DFT results

Formula & Symmetry & Functional & Remark & Electron effective mass [m_e] \\
\hline
TiAs$_{2}$O$_{6}$F$_{2}$ & P$\bar{3}$m1 & GGA-PBEsol & doubtful & 0.86 \\